Calculated properties

With r²SCAN+rVV10, from the optical spectrum, we obtain for KNa<sub>2</sub>Ni<sub>2</sub>N<sub>2</sub> [Immm] a Drude plasma frequency of 4.50 eV.
Calculations on SnGeO<sub>3</sub> [R-3] with r2SCAN yield an electron effective mass of 1.05 m0.
With r²SCAN+U, we obtain for RaAgCoF<sub>6</sub> [F-43m] a ΔH<sub>f</sub> of -2.61 eV/atom.
Calculations on CaSn<sub>2</sub>Sb<sub>2</sub>Te [P4/nmm] with r2SCAN yield a ΔH<sub>f</sub> of -0.59 eV/atom.
With r²SCAN+rVV10, we obtain for Tl<sub>2</sub>SnS<sub>3</sub> [C2/m] a min ω<sub>opt</sub>(Γ) of 9 cm^-1 and a maximum zone-center phonon frequency with LO-TO splitting of 380 cm^-1.
Calculations on Sr<sub>4</sub>N<sub>2</sub>Te [P2/m] with r²SCAN+rVV10 yield an atomic volume of 28.8 Å³ per atom.
With r2SCAN, we obtain for MgAgGa [Pnma] a fraction of incident solar radiation absorbed by a flat surface of 30 %, a LSPR quality factor −ε′/ε″ (λ = 350 nm) of 1.42, a spectral reflectance at 350 nm of 74 %, a luminous transmittance in daylight (10 nm film) of 15 %, a reflectance contrast between polarisations at 350 nm of 3 points and a middle principal plasma frequency normalised by the highest of 0.93.
Calculations on lithium borofluoride [P3<sub>1</sub>21] with r2SCAN yield an ε<sub>inf</sub> of 1.68, a min. optical phonon freq. of 32 cm^-1, a maximum zone-center phonon frequency with LO-TO splitting of 1162 cm^-1 and an inverse effective dielectric constant (1/ε<sub>∞</sub> − 1/ε_0) of 0.320.
With r2SCAN, we obtain for CaSc<sub>2</sub>B<sub>6</sub> [P6/mmm] a mass density of 3.35 g/cc, an E<sub>compound</sub> − E<sub>competing</sub> phases of 53 meV per atom, an atomisation energy per atom of 5.93 eV/atom and a DOS at the Fermi level of 0.20 per eV per atom.
With r²SCAN+rVV10, we obtain for ZnGeSbP [Pna21] a mass density of 5.12 g/cc, an E<sub>compound</sub> − E<sub>competing</sub> phases of 42 meV per atom and an atomisation energy per atom of 3.14 eV/atom.
Calculations on Heusler Pd<sub>2</sub>ZrAl with r2SCAN yield a mass density of 8.30 g/cc, an atomisation energy per atom of 5.20 eV/atom and a DOS at the Fermi level of 0.64 per eV per atom.
Calculations on BaAu<sub>2</sub> [P6/mmm] with PBEsol yield a logarithmically averaged phonon energy ħω_log of 5.8 meV and a λ × mean-squared phonon energy of 17 meV².